{"formula": "a-WO3", "case": "reaction W-O + NH3 → W-NH2 + H-O of one molecule with one W-O bond, at one 1.7 Å bond picked as typical, with the attacked W bonded to 5 O, and the leaving O to 1 W", "xc": "r²SCAN on r²SCAN+rVV10 geometries", "remark": "not checked against measurements; a learned potential made the glass; its cells are open ones, with large voids; the search is unsure in glasses with a metal", "energy of the molecule beside the bond before it reacts (relative to the free gas and the empty glass) [eV]": -1.10}
{"formula": "bilayer of GaSe-type GaInSe2 (Se-In-Ga-Se from the bottom) on GaSe-type GaInSe2 (Se-Ga-In-Se from the bottom) in AbbA BccB stacking", "case": "sites lettered from the bottom, anions in capitals", "xc": "HSE06-D3(BJ) on r²SCAN+rVV10 geometries", "remark": "not checked against measurements", "electrostatic potential step (vacuum above minus below) [mV]": -5.4}
{"formula": "amorphous In-Zn-O with In:Zn = 1:2", "case": "In atom (bonded to 6 O at 2.10 to 2.31 Å), defect-free, quenched sample 5", "xc": "r2SCAN meta-GGA", "remark": "such values missed their lab check, which had only other elements; a learned potential made the glass", "quadrupole coupling C_Q of ¹¹⁵In [MHz]": -171, "field-gradient asymmetry η": 0.37}
{"formula": "a-InGaZnO (In:Ga:Zn = 1:3:2)", "case": "Ga atom (neighbours O at 1.82, 1.84, 1.84 and 1.86 Å; nearest metal Ga at 2.94 Å), defect-free, quenched sample 8", "xc": "HSE06 ΔSCF on r²SCAN geometries", "remark": "not checked against measurements; a learned potential made the glass", "core-level Ga 2p binding-energy shift (relative to its element's mean in the defect-free film) [eV]": -0.28}
{"formula": "the gas-phase abstraction Pt(CH3)2(cod) + NH2 → Pt(CH2)(CH3)(cod) + NH3", "case": "cod: 1,5-cyclooctadiene", "xc": "r²SCAN-D4//ωB97X-D3(BJ)", "remark": "the same calculation in ωB97M-V missed its lab check on activation energies", "activation enthalpy at 298 K (from separated reactants, doublet path) [kJ/mol]": -3.0}
{"formula": "amorphous In-Ga-Zn oxide (In:Ga:Zn = 2:1:1)", "case": "In atom (bonded to 6 O at 2.05 to 2.60 Å), defect-free, quenched sample 8", "xc": "HSE06 on r²SCAN geometries", "remark": "such values missed their lab check, which had only other elements; a learned potential made the glass", "quadrupole coupling C_Q of ¹¹⁵In [MHz]": -215}
{"formula": "N2H4 adsorbed on Ru(10-15) precovered with 1.8 PhEt per nm²", "case": "1.69 nm² cell, PhEt: ethylbenzene", "xc": "rev-vdW-DF2", "remark": "this method missed its lab check on clean surfaces; the clean surface's cell may differ in width", "change in adsorption energy from the clean surface (positive if weaker) [eV]": 0.61}
{"formula": "a-InGaZnO (In:Ga:Zn = 1:4:1)", "case": "Ga atom (bonded to 6 O; 3.73 Å from the defect) at an O vacancy (charge 0; the missing O was bonded to 1 In, 2 Ga and 1 Zn; nearest metals Ga at 1.5 Å, Zn at 1.8 Å, In at 2.3 Å, Ga at 2.8 Å and Zn at 3.1 Å)", "xc": "r2SCAN meta-GGA", "remark": "such values missed their lab check; a learned potential made the glass", "quadrupole coupling C_Q of ⁷¹Ga [MHz]": 22.9, "field-gradient asymmetry η": 0.32}